Zr2NbAl2 (space group P4/mbm); DFT (r2SCAN); formation enthalpy -0.35 eV atom⁻¹
Pt (space group I4/mmm, no. 139); DFT (r2SCAN); real part of the dielectric function at 633 nm -22; absorptive part ε2 of the complex permittivity for 633 nm light 25